Relaxed structures from a DFT study of an ordered monolayer of the thiol C12H23F3S (R-SH → RS* + ½ H2, R = 12,12,12-trifluorododecyl) on bare Ag(111)

They can include metastable forms, forms that only their symmetry keeps from distorting, and reference structures, such as a clean host or a free molecule. Many lattices were held, and may come from another functional. Learned potentials proposed many of the starting structures, and made any amorphous part.

A slab (12 Ag, 12 C, 3 F, 22 H and 1 S atoms), relaxed in rev-vdW-DF2 with the first 6 atoms held:
50
Lattice="-4.3238 2.4964 0 0 -4.9927 0 0 0 42" pbc="T T F"
Ag 0 -3.328 1
Ag -1.441 -0.832 1
Ag -2.882 1.664 1
Ag -2.883 -1.664 3.354
Ag 0 -1.664 3.354
Ag -1.441 0.832 3.354
Ag -4.309 -2.501 5.741
Ag -1.449 -2.506 5.713
Ag -2.91 -0.002 5.749
Ag -1.45 -0.866 8.013
Ag -2.939 -3.292 8.14
Ag -4.295 -0.807 8.126
S -1.449 -3.859 10.093
H -1.158 -1.59 10.972
C -1.177 -2.598 11.419
H -3.357 -0.276 11.473
H -2.055 -2.661 12.085
C -4.211 -0.416 12.161
H -4.21 -1.486 12.447
H -4.025 1.508 13.149
H -1.853 0.289 13.44
C -4.01 0.434 13.417
H -0.536 -2.214 14.111
C -2.7 0.097 14.126
H -2.673 -0.991 14.334
H -2.519 -3.046 15.243
H -0.324 -4.256 15.446
C -2.486 0.856 15.435
C -1.169 0.5 16.121
H -3.328 0.647 16.123
H -1.126 -0.597 16.277
H -1.007 -2.691 17.313
C -0.968 -3.789 17.462
H -3.127 -1.402 17.504
H -1.816 0.962 18.132
C -3.983 -1.665 18.156
H -3.939 2.227 18.28
H -3.841 0.1 19.407
C -3.819 -1.001 19.522
H -1.656 -1.096 19.661
H -0.365 -3.752 20.156
C -2.539 -1.416 20.246
H -2.497 -2.517 20.303
H -2.441 0.271 21.633
C -2.473 -0.828 21.657
F -0.095 -0.911 21.816
H -3.359 -1.115 22.241
C -1.276 -1.275 22.438
F -1.223 -2.642 22.585
F -1.232 -0.743 23.688

A slab (12 Ag, 12 C, 3 F, 22 H and 1 S atoms), relaxed in rev-vdW-DF2 with the first 6 atoms held:
50
Lattice="-4.3238 2.4964 0 0 -4.9927 0 0 0 42" pbc="T T F"
Ag 0 -3.328 1
Ag -1.441 -0.832 1
Ag -2.882 1.664 1
Ag -2.883 -1.664 3.354
Ag 0 -1.664 3.354
Ag -1.441 0.832 3.354
Ag -1.429 -2.491 5.716
Ag -2.864 -0.025 5.742
Ag -0.013 -4.966 5.753
Ag -2.874 1.656 7.993
Ag -4.296 -0.851 8.157
Ag -1.453 -0.815 8.155
S -0.814 -2.155 10.216
H -3.563 -2.797 10.449
C -3.837 1.33 11.075
H -2.94 0.696 11.189
H -0.984 -0.132 12.263
H -3.151 -1.376 12.438
C -0.031 -0.671 12.421
C -3.357 -2.233 13.107
H -0.26 -1.534 13.074
H -2.387 -2.753 13.234
H -0.504 -3.716 14.329
C -3.849 -1.723 14.461
H -2.684 0.099 14.459
H -4.042 -2.582 15.133
C -2.873 -0.76 15.132
H -1.893 -1.261 15.259
H -0.015 -2.242 16.36
H -2.198 -3.412 16.487
C -3.358 -0.246 16.487
H -3.547 -1.105 17.16
C -2.383 0.719 17.159
H -1.402 0.22 17.281
H -3.846 1.731 18.393
H -1.702 -1.943 18.52
C -2.866 1.228 18.517
C -1.887 -2.806 19.19
H -3.056 0.366 19.186
H -0.906 -3.308 19.305
H -3.333 -1.79 20.45
H -1.192 -0.461 20.548
C -2.359 -2.304 20.556
H -2.527 -3.154 21.237
C -1.342 -1.352 21.182
H -0.366 -1.848 21.293
F -2.941 -0.197 22.536
C -1.728 -0.858 22.554
F -0.809 0.032 23.033
F -1.844 -1.862 23.46

A slab (12 Ag, 12 C, 3 F, 22 H and 1 S atoms), relaxed in rev-vdW-DF2 with the first 6 atoms held:
50
Lattice="-4.3238 2.4964 0 0 -4.9927 0 0 0 42" pbc="T T F"
Ag 0 -3.328 1
Ag -1.441 -0.832 1
Ag -2.882 1.664 1
Ag -2.883 -1.664 3.354
Ag 0 -1.664 3.354
Ag -1.441 0.832 3.354
Ag -1.458 -2.487 5.705
Ag -2.876 0.024 5.74
Ag -0.016 -0.023 5.747
Ag -0.02 -3.32 7.986
Ag -1.428 -0.802 8.131
Ag -2.883 1.638 8.144
S -2.279 -2.008 10.19
H -4.203 0.064 10.388
C -0.754 -2.597 11.042
H -0.847 -3.683 11.209
H -0.552 -0.752 12.136
C -0.549 -1.838 12.346
H -2.723 0.505 12.322
H -1.398 -2.032 13.029
C -3.553 0.281 13.018
H -3.518 -0.814 13.182
H -3.37 -2.892 14.173
H -1.166 -4.107 14.308
C -3.326 1.007 14.342
C -1.997 0.649 15.001
H -4.156 0.777 15.037
H -1.95 -0.447 15.158
H -1.81 -2.537 16.177
C -1.767 -3.633 16.333
H -3.932 -1.265 16.306
C -0.442 -3.999 16.995
H -2.601 1.125 17.023
H -0.399 -0.103 17.145
H -0.246 -2.199 18.181
C -0.212 -3.297 18.332
H -2.379 -0.939 18.303
H -1.048 -3.53 19.019
C -3.212 -1.18 18.992
H -3.175 -2.279 19.127
H -3.01 0.599 20.216
H -0.8 -0.589 20.305
C -2.978 -0.499 20.34
C -1.638 -0.909 20.947
H -3.788 -0.757 21.042
H -1.579 -2.004 21.051
F -1.461 -3.951 22.321
C -1.392 -0.338 22.321
F -0.146 -0.663 22.777
F -2.296 -0.772 23.236

A slab (28 Ag, 24 C, 6 F, 44 H and 2 S atoms), relaxed in rev-vdW-DF2 with the first 14 atoms held:
104
Lattice="-10.089 -2.4964 0 0 -4.9927 0 0 0 42" pbc="T T F"
Ag -7.206 -5.825 1
Ag -4.324 -5.825 1
Ag -8.648 -3.328 1
Ag -5.765 -3.328 1
Ag -2.882 -3.328 1
Ag 0 -3.328 1
Ag -1.441 -0.832 1
Ag -8.648 -6.657 3.354
Ag -7.206 -4.161 3.354
Ag -4.324 -4.161 3.354
Ag -1.441 -4.161 3.354
Ag -5.765 -1.664 3.354
Ag -2.883 -1.664 3.354
Ag 0 -1.664 3.354
Ag -8.677 -5.018 5.747
Ag -5.796 -4.994 5.707
Ag -2.883 -5.015 5.722
Ag -0.032 -4.995 5.736
Ag -7.216 -2.497 5.734
Ag -4.368 -2.521 5.719
Ag -1.452 -2.507 5.709
Ag -4.317 -5.877 8.025
Ag -2.921 -3.367 8.042
Ag -8.671 -3.315 8.044
Ag -7.254 -5.832 8.119
Ag -5.797 -3.296 8.135
Ag -1.495 -0.838 8.102
Ag -0.05 -3.379 8.152
S -5.878 -4.898 10.082
S -0.675 -1.945 10.19
H -2.914 -4.077 10.843
H -3.01 -1.588 10.8
H -8.019 -4.099 10.936
H -8.252 -6.57 10.955
C -7.212 -4.724 11.347
C -2.158 -2.094 11.286
C -2.545 -3.503 11.716
C -7.742 -6.074 11.805
H -1.655 -4.039 12.094
H -6.894 -1.734 12.087
H -6.747 -4.178 12.186
H -1.885 -1.495 12.172
H -4.515 -2.908 12.381
H -4.511 -5.394 12.59
H -9.561 -5.294 12.665
H -9.731 -2.819 12.654
C -3.63 -3.427 12.8
C -8.712 -5.931 12.978
C -4.064 -4.77 13.387
C -9.24 -7.27 13.487
H -3.262 -2.781 13.623
H -3.174 -5.321 13.747
H -8.213 -5.395 13.807
H -8.388 -2.915 13.799
H -5.916 -3.998 14.213
H -0.984 -4.001 14.338
H -6.055 -1.523 14.311
H -1.114 -1.536 14.404
C -5.053 -4.61 14.544
C -0.122 -4.619 14.656
C -5.566 -5.932 15.115
C -0.632 -0.952 15.214
H -4.574 -4.025 15.355
H -9.719 -6.544 15.467
H -4.707 -1.552 15.451
H -9.862 -4.063 15.551
H -7.401 -5.132 15.941
H -2.467 -5.145 16.032
H -7.556 -2.656 16.077
H -2.639 -2.669 16.134
C -6.541 -5.745 16.278
C -1.616 -0.775 16.369
C -7.059 -2.063 16.869
C -2.142 -2.09 16.938
H -6.051 -5.156 17.078
H -1.126 -5.191 17.178
H -6.201 -2.675 17.209
H -1.291 -2.709 17.277
H -8.895 -6.25 17.691
H -3.993 -1.313 17.751
H -9.07 -3.748 17.926
C -8.024 -6.842 18.036
H -4.111 -3.803 18.017
C -3.11 -1.88 18.101
C -8.513 -3.152 18.671
H -7.53 -6.226 18.809
C -3.566 -3.184 18.753
H -2.624 -1.248 18.866
H -7.647 -3.761 18.979
H -2.684 -3.768 19.067
H -0.212 -4.804 19.597
F -0.498 -2.447 19.744
H -5.357 -2.35 19.678
F -5.637 -4.979 19.818
C -9.402 -2.875 19.886
C -4.455 -2.912 19.967
C -9.876 -4.111 20.59
H -8.867 -2.269 20.634
C -4.921 -4.151 20.667
H -3.92 -2.303 20.713
F -8.847 -4.861 21.092
F -3.886 -4.905 21.154
F -0.621 -1.333 21.632
F -5.745 -3.88 21.718

A slab (28 Ag, 24 C, 6 F, 44 H and 2 S atoms), relaxed in rev-vdW-DF2 with the first 14 atoms held:
104
Lattice="-10.089 -2.4964 0 0 -4.9927 0 0 0 42" pbc="T T F"
Ag -7.206 -5.825 1
Ag -4.324 -5.825 1
Ag -8.648 -3.328 1
Ag -5.765 -3.328 1
Ag -2.882 -3.328 1
Ag 0 -3.328 1
Ag -1.441 -0.832 1
Ag -8.648 -6.657 3.354
Ag -7.206 -4.161 3.354
Ag -4.324 -4.161 3.354
Ag -1.441 -4.161 3.354
Ag -5.765 -1.664 3.354
Ag -2.883 -1.664 3.354
Ag 0 -1.664 3.354
Ag -5.804 -4.983 5.731
Ag -2.885 -5.008 5.719
Ag -7.227 -2.5 5.718
Ag -4.354 -2.515 5.71
Ag -1.456 -2.495 5.724
Ag -0.028 -0.016 5.706
Ag -8.667 -5.035 5.764
Ag -4.332 -5.805 8.023
Ag -8.688 -3.376 8.031
Ag -5.779 -3.352 8.116
Ag -0.015 -3.372 8.11
Ag -2.962 -3.295 8.053
Ag -1.446 -0.916 8.125
Ag -7.227 -5.805 8.151
S -1.443 -4.293 10.069
S -6.734 -2.252 10.166
H -4.497 -1.376 10.691
H -9.351 -6.189 11.002
H -4.326 -3.836 11
H -9.325 -3.683 11.003
C -5.277 -1.919 11.253
C -0.131 -4.254 11.376
C -4.743 -3.227 11.824
C -9.798 -3.141 11.845
H -5.64 -6.245 12.054
H -0.6 -1.231 12.141
H -5.587 -3.805 12.244
H -0.582 -3.679 12.202
H -2.819 -2.469 12.474
H -2.733 -4.956 12.694
H -7.787 -4.9 12.668
H -7.963 -2.397 12.691
C -3.677 -3.024 12.903
C -8.813 -3.028 13.01
C -8.278 -4.367 13.508
C -3.195 -4.348 13.496
H -4.084 -2.385 13.711
H -9.119 -5.012 13.828
H -4.072 -4.927 13.847
H -9.296 -2.493 13.849
H -6.447 -3.569 14.34
H -1.343 -3.579 14.325
H -6.266 -6.09 14.393
H -1.237 -1.108 14.429
C -7.294 -4.204 14.665
C -2.212 -4.182 14.655
C -6.754 -5.523 15.211
C -1.718 -0.516 15.23
H -7.785 -3.646 15.486
H -2.692 -3.591 15.461
H -7.598 -6.155 15.55
H -2.587 -1.115 15.565
H -4.921 -4.704 16.019
H -9.962 -7.232 16.057
H -4.727 -2.227 16.123
H -9.848 -4.76 16.188
C -5.766 -5.334 16.359
C -0.742 -0.343 16.393
C -5.229 -1.652 16.927
C -0.243 -1.663 16.982
H -6.257 -4.762 17.171
H -1.224 -4.741 17.193
H -6.077 -2.279 17.263
H -1.109 -2.261 17.326
H -8.487 -3.37 17.798
H -3.388 -0.861 17.754
H -8.329 -5.866 18.014
H -3.236 -3.35 17.99
C -9.358 -3.96 18.144
C -4.266 -1.443 18.093
C -3.798 -2.751 18.73
C -8.871 -5.268 18.768
H -4.76 -5.819 18.865
H -9.844 -3.346 18.925
H -4.677 -3.351 19.021
H -9.737 -5.872 19.087
H -7.061 -4.444 19.67
H -2.026 -1.919 19.693
F -1.736 -4.554 19.809
F -6.804 -2.092 19.829
C -7.964 -5 19.971
C -2.929 -2.49 19.96
C -7.495 -6.237 20.677
H -8.483 -4.385 20.724
C -2.468 -3.735 20.655
H -3.48 -1.894 20.706
F -3.509 -4.496 21.119
F -8.526 -6.973 21.198
F -6.644 -5.958 21.706
F -1.66 -3.471 21.719

A slab (28 Ag, 24 C, 6 F, 44 H and 2 S atoms), relaxed in rev-vdW-DF2 with the first 14 atoms held:
104
Lattice="-10.089 -2.4964 0 0 -4.9927 0 0 0 42" pbc="T T F"
Ag -7.206 -5.825 1
Ag -4.324 -5.825 1
Ag -8.648 -3.328 1
Ag -5.765 -3.328 1
Ag -2.882 -3.328 1
Ag 0 -3.328 1
Ag -1.441 -0.832 1
Ag -8.648 -6.657 3.354
Ag -7.206 -4.161 3.354
Ag -4.324 -4.161 3.354
Ag -1.441 -4.161 3.354
Ag -5.765 -1.664 3.354
Ag -2.883 -1.664 3.354
Ag 0 -1.664 3.354
Ag -5.813 -4.995 5.723
Ag -2.913 -4.992 5.688
Ag -0.017 -4.993 5.699
Ag -1.465 -2.512 5.705
Ag -8.672 -5.014 5.757
Ag -7.212 -2.477 5.752
Ag -4.355 -2.549 5.763
Ag -4.329 -5.854 7.998
Ag -8.707 -3.292 8.042
Ag -1.48 -0.827 7.969
Ag -10.084 -5.79 8.14
Ag -7.233 -5.847 8.189
Ag -2.939 -3.368 8.164
Ag -5.783 -3.323 8.159
S -6.715 -4.425 10.234
S -1.447 -3.27 10.201
H -4.538 -5.545 10.316
H -0.907 -0.668 10.325
C -5.189 -5.053 11.066
C -1.139 -4.871 11.06
H -4.635 -4.171 11.433
H -9.177 -6.882 11.542
H -2.078 -5.159 11.56
H -6.106 -1.872 11.798
H -9.457 -4.323 11.959
H -3.604 -2.079 11.985
C -10.084 -7.25 12.061
C -5.491 -6.033 12.191
C -9.79 -3.604 12.729
H -0.251 -3.998 12.824
C -4.188 -1.582 12.785
H -6.09 -5.531 12.973
H -3.564 -5.726 13.131
H -0.641 -1.52 13.148
H -7.791 -3.132 13.409
H -2.535 -3.635 13.616
H -5.04 -3.384 13.638
H -8.158 -5.596 13.769
C -8.74 -3.515 13.835
C -4.377 -2.553 13.948
C -8.488 -4.857 14.521
C -3.048 -3.115 14.45
H -9.061 -2.774 14.591
H -2.381 -2.277 14.734
H -4.898 -2.041 14.781
H -9.447 -5.245 14.921
H -1.367 -5.173 15.258
H -6.501 -4.409 15.259
H -3.867 -4.898 15.366
C -3.186 -4.067 15.636
H -6.895 -1.878 15.626
C -7.466 -4.784 15.655
C -1.847 -4.636 16.1
H -1.164 -3.799 16.349
C -7.237 -6.12 16.36
H -7.797 -4.033 16.396
H -3.673 -3.538 16.479
H -8.208 -6.502 16.738
H -0.119 -1.652 16.909
H -5.262 -5.688 17.135
H -2.624 -1.423 17.065
C -1.951 -0.576 17.306
C -6.241 -6.039 17.517
H -5.679 -3.131 17.538
C -0.591 -1.107 17.751
H -10.015 -2.744 17.966
H -6.577 -5.27 18.235
H -2.425 -5.03 18.15
C -6.056 -2.373 18.249
H -8.824 -5.475 18.613
H -7.045 -2.739 18.588
H -1.246 -2.913 18.76
C -0.65 -2.01 18.982
H -4.127 -1.918 19.135
C -9.33 -4.911 19.415
H -4.525 -4.384 19.433
C -5.118 -2.288 19.455
H -8.723 -4.014 19.626
H -1.16 -1.49 19.809
C -4.955 -3.647 20.132
H -5.512 -1.565 20.186
F -9.985 -6.929 20.52
H -5.93 -4.039 20.469
C -9.269 -5.765 20.654
F -7.969 -6.147 20.921
F -2.795 -3.18 21.034
C -4.058 -3.622 21.344
F -9.736 -5.135 21.76
F -3.913 -4.872 21.879
F -4.533 -2.81 22.328

A slab (16 Ag, 12 C, 3 F, 22 H and 1 S atoms), relaxed in rev-vdW-DF2 with the first 8 atoms held:
54
Lattice="-5.7651 0 0 0 -4.9927 0 0 0 42" pbc="T T F"
Ag -2.882 -3.328 1
Ag 0 -3.328 1
Ag -4.324 -0.832 1
Ag -1.441 -0.832 1
Ag -4.324 -4.161 3.354
Ag -1.441 -4.161 3.354
Ag -2.883 -1.664 3.354
Ag 0 -1.664 3.354
Ag -5.753 -4.961 5.748
Ag -4.332 -2.481 5.719
Ag -1.421 -2.482 5.711
Ag -2.904 -0.004 5.725
Ag -2.849 -3.321 8.015
Ag -1.457 -0.812 8.044
Ag -5.756 -3.359 8.147
Ag -4.278 -0.803 8.124
S -5.272 -1.898 10.146
H -3.23 -3.168 10.647
H -2.535 -0.792 10.843
C -3.861 -2.451 11.203
C -3.042 -1.269 11.706
H -4.323 -2.999 12.044
H -3.723 -0.506 12.127
H -1.332 -2.442 12.32
H -0.665 -0.022 12.372
C -2.002 -1.674 12.751
C -1.168 -0.49 13.242
H -2.513 -2.149 13.612
H -1.838 -4.71 13.667
H -5.213 -1.652 13.852
H -4.55 -4.207 13.962
C -0.123 -0.888 14.284
C -5.058 -4.71 14.81
H -0.629 -1.385 15.137
H -5.731 -3.949 15.25
H -3.343 -0.897 15.401
H -2.638 -3.484 15.57
C -4.017 -0.14 15.847
C -3.184 -3.975 16.4
H -4.53 -0.654 16.683
H -3.855 -3.203 16.819
H -1.501 -0.182 17.038
H -0.832 -2.741 17.25
C -2.187 -4.42 17.47
C -1.368 -3.269 18.059
H -2.728 -4.935 18.287
H -2.046 -2.535 18.528
H -5.401 -4.469 18.626
F -4.665 -1.895 18.857
C -0.361 -3.782 19.091
C -5.334 -2.697 19.765
H -0.87 -4.344 19.892
F -0.35 -1.855 20.509
F -4.378 -3.198 20.602

A slab (16 Ag, 12 C, 3 F, 22 H and 1 S atoms), relaxed in rev-vdW-DF2 with the first 8 atoms held:
54
Lattice="2.8826 4.9927 0 -2.8826 4.9927 0 0 0 42" pbc="T T F"
Ag 0 1.664 1
Ag -1.441 4.161 1
Ag 1.441 4.161 1
Ag 0 6.657 1
Ag 0 3.329 3.354
Ag -1.441 5.825 3.354
Ag 1.441 5.825 3.354
Ag 0 8.321 3.354
Ag 0.003 0.016 5.687
Ag -0.003 5.006 5.684
Ag -1.442 7.482 5.687
Ag 1.441 7.477 5.734
Ag -1.443 4.164 8.009
Ag 1.441 4.189 7.974
Ag -0.034 1.701 8.114
Ag 0.026 6.687 8.104
S -1.435 6.329 10.119
H 1.206 3.718 10.648
H 0.765 8.294 10.889
C 1.564 2.83 11.201
C 0.093 8.039 11.731
H 0.856 2.65 12.028
H 0.474 7.092 12.159
H 2.629 5.091 12.345
H -0.679 4.712 12.503
C 0.138 9.146 12.787
C -1.34 4.403 13.335
H -0.543 8.885 13.621
H -0.925 3.452 13.728
H -1.742 6.405 14.051
H 0.752 6.073 14.16
C -1.308 5.461 14.438
C 0.092 5.74 14.985
H -1.97 5.145 15.268
H 0.535 4.795 15.359
H -0.373 7.714 15.743
H -0.757 2.518 15.802
C 0.107 6.782 16.103
C 1.508 7.101 16.625
H 2.003 6.163 16.94
H -0.523 6.424 16.942
H -1.869 4.034 17.491
H 0.631 3.857 17.574
C -1.386 3.087 17.799
C 0.01 3.379 18.352
H 0.503 2.427 18.614
H 0.866 7.668 18.609
F 2.152 5.186 19.294
H -0.502 5.252 19.364
C -0.044 4.274 19.593
C 1.312 4.55 20.185
H -0.652 3.807 20.386
F 1.964 3.404 20.565
F 1.246 5.352 21.287

A slab (16 Ag, 12 C, 3 F, 22 H and 1 S atoms), relaxed in rev-vdW-DF2 with the first 8 atoms held:
54
Lattice="-5.7651 0 0 0 -4.9927 0 0 0 42" pbc="T T F"
Ag -2.882 -3.328 1
Ag 0 -3.328 1
Ag -4.324 -0.832 1
Ag -1.441 -0.832 1
Ag -4.324 -4.161 3.354
Ag -1.441 -4.161 3.354
Ag -2.883 -1.664 3.354
Ag 0 -1.664 3.354
Ag -5.76 -4.979 5.701
Ag -2.896 -4.967 5.722
Ag -1.468 -2.491 5.723
Ag -4.309 -2.455 5.753
Ag -0.024 -3.307 8.002
Ag -1.442 -0.822 8.028
Ag -2.851 -3.294 8.148
Ag -4.371 -0.818 8.142
S -3.536 -4.611 10.215
H -5.217 -2.821 10.22
C -4.715 -3.425 11.002
H -0.607 -4.78 11.34
H -4.085 -2.712 11.561
H -1.407 -2.439 11.64
C -5.761 -4.053 11.908
C -0.889 -2.945 12.479
H -5.266 -4.614 12.724
H -0.247 -2.174 12.947
H -2.605 -4.146 13.027
H -3.199 -1.677 13.243
C -1.925 -3.411 13.5
C -2.729 -2.242 14.072
H -1.419 -3.949 14.325
H -4.493 -3.382 14.609
H -2.034 -1.527 14.555
H -5.089 -0.942 14.784
C -3.802 -2.655 15.078
C -4.601 -1.473 15.626
H -3.324 -3.195 15.92
H -3.907 -0.739 16.079
H -0.591 -2.601 16.206
H -1.212 -0.178 16.365
C -5.658 -1.87 16.656
C -0.678 -0.676 17.198
H -5.167 -2.391 17.5
H -5.737 -4.919 17.6
H -2.421 -1.766 17.884
H -2.954 -4.298 18.057
C -1.677 -1.058 18.29
C -2.397 -4.824 18.852
H -1.147 -1.577 19.107
H -1.672 -4.111 19.279
F -4.32 -1.082 19.536
C -3.386 -0.156 19.943
F -4.09 -4.042 20.335
F -2.787 -0.67 21.054
